Crystal & Space group & Case & Theory & Remark & Mean electron mass [electron masses] & experiment \\
\hline
Y2CaSe4 & Fd-3m & - & r2SCAN & - & 0.51 & - \\
GaAl₅PAs₅ & Pm, no. 6 & - & vdW-DF-C09 & - & 0.32 & - \\
KScHfSnO6 & Pm & - & rSCAN & - & 0.48 & - \\
Si5C7 & P1 & - & r2SCAN & - & 0.53 & - \\
BaPbSn₂F₈ & C2/m, no. 12 & - & rev-vdW-DF2 & doubtful & 1.02 & - \\
Li4TaBiNbVO12 & R3 & - & PBEsol & - & 1.72 & - \\
ScIn₂AlN₄ & Cm, no. 8 & - & r2SCAN & - & 0.22 & - \\
YAgSe2 & P3m1 & - & LDA & doubtful & 0.72 & - \\
TaNbN₂ & C2, no. 5 & - & PBEsol & doubtful & 0.46 & - \\
Ga4Te2SeS & Cm & - & rev-vdW-DF2 & - & 0.16 & - \\
BiSbSe2Te & C2/m & - & PBE+D3(BJ) & doubtful: the gap is so narrow that the bands may be inverted & 0.10 & - \\
CsTlTiF6 & P3m1 & - & PBE & doubtful & 7.76 & - \\
ε-InSe & P-6m2 & sheet, 1 layer & PBE+D3(BJ) & - & 0.18 & - \\
r-boron nitride & R3m, no. 160 & sheet, thickness of 2 layers & r²SCAN+rVV10 & - & 0.48 & - \\
Mg₂GeO₂Se₂ & Cm, no. 8 & - & PBEsol & - & 0.27 & - \\
TiGe3N4O2 & P1 & - & PBEsol & doubtful & 3.62 & - \\
Ag₂As₂S₃TeSe₂ & Cm, no. 8 & - & r2SCAN & doubtful & 0.18 & - \\
Pb₆S₃SeTe₂ & P2/m, no. 10 & - & PBE & doubtful: the gap is so narrow that the bands may be inverted & 0.15 & - \\
Al₂InGa₂P₃As₂ & Cm, no. 8 & - & r2SCAN & - & 0.12 & - \\
trigonal antimony(III) iodide & - & sheet, thickness of 2 layers & PBE+D3(BJ) & - & 0.35 & - \\
SnPtS₄ & P2/m, no. 10 & - & PBE+D3(BJ) & - & 0.47 & - \\
BiSbAs₂O₁₀ & P-1, no. 2 & - & BLYP & - & 0.64 & - \\
In₂GaAlO₆ & R3, no. 146 & - & r²SCAN+rVV10 & - & 0.26 & - \\
InGaSeTe & R3m & - & SCAN & - & 0.09 & - \\
In₅GaAl₂P₈ & Fmm2, no. 42 & - & PBEsol & - & 0.11 & - \\
WMo3Se4S2Te2 & Pm & - & PBE+D3(BJ) & doubtful & 0.55 & - \\
CsRbO₂ & Imm2, no. 44 & - & r2SCAN & - & 0.62 & - \\
scandium sesquitelluride & R-3m, no. 166 & sheet, 1 monolayer & vdW-DF-cx & - & 0.47 & - \\
tin(IV) oxide & P6₃mc, no. 186 & - & rev-vdW-DF2 & - & 0.24 & SnO2 (P42/mnm): electron mass = 0.3 m_e (density-of-states) \\
ZrSiC2 & R3m & - & LDA & - & 0.49 & - \\
In₄AlP₅ & R3m, no. 160 & - & LAK & - & 0.15 & - \\
Pb4Ga2NbVO12 & I4/mmm & - & PBEsol & doubtful: the gap is so narrow that the bands may be inverted & 0.44 & - \\